Simulation summary

Q: What does RPBE on rescaled r²SCAN geometries give for a suspended 0.45 nm diameter [001]-oriented nanowire of Pt<sub>2</sub>Si (No. 139) (6 atoms per unit cell, composition Pt<sub>4</sub>Si<sub>2</sub>) (remark: this method missed its lab check on elements' work functions; partly reconstructed from the ideal cut; counted from a Fermi level inside its gap)?
A: The electron work function is 4.49 eV.

Q: What does optB86b-vdW on r²SCAN geometries give for Zr replacing Al in ScAl (No. 221) (remark: not checked against measurements)?
A: The solution energy of Zr relative to bulk Zr and bulk Al is 0.67 eV.

Task: estimate the TASK result for interstitial O near the interface of Hf0.5Zr0.5O2/SiO2 on Si(001) (2.6 Å into the amorphous SiO2 from interface 4, the lower (001) face of Si against SiO2, bonded to 1 O + 1 Si at charge 0) (remark: one site in one model; shallow levels aren't counted).
Answer: single stable charge state over the full range of E<sub>F</sub> in the Si gap 0.00 e

Q: What does r2SCAN give for Y replacing Hf in HfB<sub>2</sub> (No. 191)?
A: The Y Bader charge is 1.53 e, the Y magnetic moment is 0 μB, the relaxation volume ΔV<sub>rel</sub> is 5.5 Å³, the minimum Y-B distance is 2.55 Å and the minimum Y-Hf distance is 3.14 Å.

Task: estimate the r2SCAN result for interstitial Nb in TaB2 (P6/mmm) (remark: not checked against measurements; the ideal crystal is unstable in this method; it pushes an atom of Ta off its site).
Answer: Nb defect formation energy (reference: elemental bulk Nb) 11.06 eV

Task: estimate the RPBE//r²SCAN+rVV10 result for the reaction Zr* + 4 F* + 4 Si(CH3)3(OCH3)(g) → Zr vacancy + Zr(OCH3)4(g) + 4 SiF(CH3)3(g) at a top Zr atom (originally bonded to 6 F) on β-ZrF<sub>4</sub> (-111) surface (1.80 nm² surface cell) (remark: r2SCAN+rVV10 missed its lab check on which materials etch).
Answer: overall reaction energy per atom removed 0.19 eV

Q: What does HISS give for a vacancy of Sr in tetragonal SrTiO3 (I4/mcm) (net spin 1 μB at charge -1 and 0 μB at charge -2) (remark: one charge is never the lowest (negative U); depends on the cell's size; may include a distortion of the host itself; such values missed their lab check)?
A: The vertical optical emission energy, conduction band to defect, charge -1 before capture is 1.69 eV and the vertical hole photoionization energy of the defect in charge state -1 is 2.37 eV.

Task: estimate the PBEsol result for the band of the symmetric N-H stretch of weakly hydrogen-bonded NH2 bonded to Al (2 modes per cell) at the reacting site after the step N-H* + N-Hf(NH2)3* → (N)2Hf(NH2)2* + NH3 (earlier: HfCl4 binds at N-H and loses Cl as HCl, then NH3 replaces the grafted group's Cl with NH2, releasing HCl (three times)) on NH<sub>2</sub>/H-terminated AlN(10-10) (one NH<sub>2</sub> on each surface Al, one H on each surface N) (cell area 0.9 nm²) (remark: not checked against measurements; the product may have lower forms).
Answer: IR intensity per cell from the dynamic dipole normal to the surface 0.0 km/mol

Q: What does TASK on r²SCAN geometries give for Ge-site-doped SiGe (F-43m) with 3.7×10²⁰ V atoms per cm³ (1.56% of that sublattice) (non-SOC calculation, ordered alloy host at its undoped r2SCAN lattice constants, periodic neutral impurity array) (remark: not checked against measurements)?
A: The V-projected weight of the conduction-band edge is 15 % and the conduction band edge spin splitting (minority minus majority) is -0.038 eV.

Task: estimate the PBEsol on r²SCAN+rVV10 geometries result for a free-standing (010) film of 6 cation layers cut from polar orthorhombic (Pca21) HfO2 (polar axis c, 2×1 cell, bare, doped with 1 Si for Hf per 53 Å² cell, dopants in the middle layers) (remark: not checked against measurements; its sign can depend on which middle layer the dopants took).
Answer: doping-induced change in the vacuum-level step (face with the higher undoped vacuum level minus face with the lower) 0.05 eV

Q: What does B3LYP-D4/C-PCM with no outer waters give for aqueous [WO2(C2H2O3)(OH)]⁻ (distorted square pyramidal, singlet, ligand bound by 1 alcohol O and 1 carboxyl O; ligand, in any protonation state: glycolate)?
A: The O–H bond length for the most positively charged H is 0.970 Å, the zero-point vibrational energy is 168.2 kJ mol⁻¹ and the coordination number of tungsten is 5.

Q: What does r²SCAN+rVV10 with PBEsol's Born charges and ε∞ give for anatase TiO<sub>2</sub> co-doped with 2 In and 1 Mo on Ti sites per 16 formula units (most stable of the configurations tested, unstressed C2 structure, axes as in ideal anatase with a ≤ b, single-domain constant-strain values at 0 K) (remark: this method missed its lab check; functionals disagree over twofold along one direction; functionals disagree on whether it's polar; the cell is polar, so this may be a frozen ferroelectric's response)?
A: The lowest principal static dielectric constant is 23.6, the second-largest principal static dielectric constant is 60.2 and the static dielectric constant κ along the highest-permittivity principal axis is 65.5.

Task: estimate the r2SCAN result for an O atom (bonded to 1 In and 2 Ga; 3.16 Å from the defect) at interstitial H (charge +1; as a hydroxyl; nearest metals Ga at 2.4 Å, Ga at 2.5 Å, Ga at 2.9 Å, In at 3.0 Å and Ga at 3.1 Å) in a-InGaO (In:Ga = 1:5) (remark: such values missed their lab check; a learned potential made the glass; includes a lasting rearrangement of the glass).
Answer: ¹⁷O NMR quadrupolar coupling parameter C_Q 4.69 MHz and EFG asymmetry parameter η 0.71

Task: estimate the r2SCAN result for a freestanding 3.04 nm thick membrane with (112) surface orientation, made of TaP (No. 109) (asymmetric slab of 28 atomic layers, Ta-terminated top surface) (remark: magnetic here, unlike the bulk, perhaps spuriously; functionals differ widely on its moments).
Answer: maximum magnetic moment per atomic site 0.44 μB, minimum local magnetic moment (negative if antiparallel to the largest) -0.01 μB and signed sum of atomic magnetic moments in the 56-atom cell 0.86 μB

Q: What does r2SCAN give for a Ga atom (bonded to 4 O; 3.23 Å from the defect) at an O vacancy holding one H (charge -1; as H on metal; the missing O was bonded to 2 In, 1 Ga and 1 Zn; nearest metals In at 1.7 Å, Ga at 2.0 Å, In at 2.4 Å, Zn at 2.7 Å and Zn at 3.4 Å) in low-density non-crystalline InGaZnO<sub>4</sub> (mass density 4.75 g/cm³) (remark: not checked against measurements; a learned potential made the glass; it may ionize in a larger cell; metals trap two of the electrons, and in HSE06 such forms are almost never as stable as charge +1; without the cell's charged background, about 0.2 eV higher per unit of positive charge; with the core hole its sign may differ)?
A: The Ga 1s BE shift (initial state only) vs. mean Ga BE of the defect-free film is 0.15 eV and the Ga 1s binding energy shift in the initial-state approximation, relative to the same atom without the defect is -0.06 eV.

Task: estimate the DD-PBE0 on HSE06 geometries result for a vacancy on the O sublattice neighboring F replacing O in polar orthorhombic HfO<sub>2</sub> (No. 29) (charge 0, spin 1/2, on the O site with 3 Hf at a mean 2.10 Å and the O site with 4 Hf at a mean 2.18 Å, about C1 symmetry, nucleus: Hf with 6 O at 2.06 to 2.22 Å, 3.25 Å from the atom with the most spin) (remark: the electron may be partly the host's own).
Answer: atomic spin population (Voronoi partitioning) 0.116 electrons